compound & space group & theory & calculated E$_{gap}$ [eV] \\
\hline
Ge$_{2}$Sb$_{2}$Se$_{5}$ & P$\bar{3}$m1 & r²SCAN & 0.34 \\